Calculated properties

Task: estimate the r2SCAN on r2SCAN+rVV10 geometries result for a Cl atom (bonded to Ti; one of 2 alike) of intact adsorbed TiCl4 on clean GaAs(110) surface (at a coverage of 0.74/nm²).
Answer: ground-state q<sub>Bader</sub>(Cl) -0.53 e, Bader charge of Cl with the core hole (hole charge included) 0.07 e and increase in the adsorbate's Bader electron population with the core hole (an overestimate of the charge transfer) 0.38

Task: estimate the r²SCAN result for an O atom (bonded to 3 In; 3.24 Å from the defect) at an O vacancy holding one H (charge -1; as H on metal; the missing O was bonded to 2 In and 1 Ga; nearest metals Ga at 1.9 Å, In at 2.1 Å, In at 2.3 Å, In at 3.2 Å and Ga at 3.3 Å) in amorphous In-Ga oxide (In:Ga = 2:1) (remark: not checked against measurements; a learned potential made the glass; metals trap two of the electrons, and in HSE06 such forms are almost never as stable as charge +1; without the cell's charged background, about 0.2 eV higher per unit of positive charge; with the core hole its sign may differ).
Answer: O 1s binding energy shift in the initial-state approximation, relative to the O mean in the pristine film -0.43 eV and O 1s binding energy shift without final-state effects, relative to the same atom in the absence of the defect 0.02 eV

Q: What does HSE06-D3(BJ)//r2SCAN+rVV10 give for the ligand transfer F* + Ga(NMe2)3 → NMe2* + GaF(NMe2)2, which hands NMe2 to a top In atom (originally bonded to 3 O and 3 F) on In<sub>2</sub>O<sub>3</sub>(111) (bixbyite, Ia-3, fluorinated surface, 3.4 F/nm²) (1.78 nm² supercell) (remark: r2SCAN+rVV10 missed its lab check on barriers; a higher saddle may lie on the way)?
A: The E<sub>TS</sub> − E<sub>separated</sub> reactants is -0.79 eV.

Task: estimate the DD-RSH-CAM result for an As atom occupying a Ga lattice site (As<sub>Ga</sub>) in ordered Ga<sub>0.75</sub>Al<sub>0.25</sub>P (P-43m) (atomically ordered alloy).
Answer: emission FWHM at 300 K for hole capture in charge state 0 0.24 eV

Q: What does transition-state theory with Eckart tunneling on PW6B95-D3(BJ)//ωB97X-D3(BJ) give for the metathesis reaction BBr<sub>2</sub>CH<sub>2</sub>CH<sub>3</sub> + Zn(C<sub>2</sub>H<sub>5</sub>)<sub>2</sub> → BBr(CH<sub>2</sub>CH<sub>3</sub>)<sub>2</sub> + Zn(C<sub>2</sub>H<sub>5</sub>)Br in the gas phase (remark: not checked against measurements; overstated, as the saddle lies below the reactants)?
A: The log₁₀[k<sub>∞</sub>(100 °C)/(cm³ molec⁻¹ s⁻¹)] is -16.1, the log₁₀[k<sub>∞</sub>(200 °C)/(cm³ molec⁻¹ s⁻¹)] is -16.1, the log₁₀[k<sub>∞</sub>(300 °C)/(cm³ molec⁻¹ s⁻¹)] is -16.1 and the log₁₀[k<sub>∞</sub>(400 °C)/(cm³ molec⁻¹ s⁻¹)] is -16.1.

Q: What does LAK on r2SCAN geometries give for InN (P63mc) with C on 1.39% of the In sites (4.5×10²⁰ cm⁻³) (periodic array of neutral dopants, at the undoped r2SCAN lattice, site symmetry m, no spin-orbit coupling) (remark: not checked against measurements)?
A: The Fermi level relative to the conduction band minimum in the rigid-band model of the undoped host with the same number of electrons is 1.178 eV and the DOS(E<sub>F</sub>) of the pristine host under equivalent rigid-band electron doping is 1e+21 per eV per cm³.

Task: estimate the RPBE//rev-vdW-DF2 result for the reaction AlH2(Cp)* → AlH2* + (Cp)* on Al-terminated NiAl(100) (remark: the barrier may be far too high, as the top wasn't joined to the reactant; no saddle, as the path falls straight to the products).
Answer: top of the proposed energy profile, with the gas-phase reactant as the zero of energy -1.64 eV

Task: estimate the RPBE//r2SCAN+rVV10 result for the ligand transfer F* + Sn(acac)2 → acac* + SnF(acac), which hands acac to the added Hf atom (originally bonded to 6 F) on HfF<sub>4</sub>(100) plus one HfF<sub>4</sub> unit (1.52 nm² supercell) (remark: not checked against measurements).
Answer: energy of the lowest-energy bound state located relative to the separated reactants -0.88 eV and reaction energy from the most stable bound state found to the separated products 0.14 eV

Q: What does DD-r2SCAN give for the Al–vacancy pair (Al<sub>C</sub>–V<sub>C</sub>) in carbon (C) (Fd-3m) (total magnetic moment 1 μB for q = 0 and 2 μB for q = -1) (remark: such values missed their lab check)?
A: The relaxation energy in charge state 0, from the equilibrium geometry of charge state -1 is 0.26 eV, the Huang–Rhys S of the final charge state 0 after a vertical transition at the geometry of charge state -1 is 4.5, the effective phonon energy ħΩ in charge state 0, along the 0/-1 configuration coordinate is 57 meV, the relaxation energy in charge state -1, from the equilibrium geometry of charge state 0 is 0.15 eV, the Huang–Rhys S of the final charge state -1 after a vertical transition at the geometry of charge state 0 is 3.2 and the effective phonon energy ħΩ in charge state -1, along the 0/-1 configuration coordinate is 46 meV.

Task: estimate the HSE06 on r2SCAN geometries result for an O atom (neighbours Ga at 1.92 Å (which has 5 O), Ga at 1.94 Å (5 O), In at 2.11 Å (5 O), Ga at 2.18 Å (5 O); 2.43 Å from the defect) at an O vacancy holding two H (charge 0; as two H on metals; the missing O was bonded to 1 In and 2 Ga; nearest metals Ga at 2.0 Å, In at 2.0 Å, Ga at 2.4 Å, Ga at 3.0 Å and Ga at 3.2 Å) in amorphous indium gallium oxide with an atomic In:Ga ratio of 1:5 (remark: such values missed their lab check; a learned potential made the glass).
Answer: NQCC C_Q for ¹⁷O -2.34 MHz and asymmetry η<sub>Q</sub> of the quadrupole coupling tensor 0.89

Task: estimate the G0W0@ωB97X-D3(BJ)//ωB97X-D3(BJ) result for gaseous InMe(iBu) (name: isobutyl(methyl)indium) (remark: not checked against measurements).
Answer: binding energy of occupied level 7, counted from the highest, with levels of like energy grouped 12.6 eV, binding energy of occupied level 8, counted from the highest, with levels of like energy grouped 12.9 eV, binding energy of occupied level 9, counted from the highest, with levels of like energy grouped 13.5 eV, binding energy of occupied level 10, counted from the highest, with levels of like energy grouped 13.9 eV, binding energy of occupied level 11, counted from the highest, with levels of like energy grouped 14.9 eV and binding energy of occupied level 12, counted from the highest, with levels of like energy grouped 15.8 eV

Q: What does r²SCAN give for an O atom (bonded to 1 Ga and 3 Zn; 3.09 Å from the defect) at an O vacancy (charge +2; the missing O was bonded to 4 Zn; nearest metals Zn at 2.1 Å, Zn at 2.6 Å, Zn at 2.8 Å, Zn at 2.9 Å and Ga at 3.5 Å) in amorphous phase of In-Ga-Zn-O with 1:3:6 cation stoichiometry (remark: such values missed their lab check; a learned potential made the glass)?
A: The NQCC C_Q for ¹⁷O is 4.08 MHz and the asymmetry η<sub>Q</sub> of the quadrupole coupling tensor is 0.55.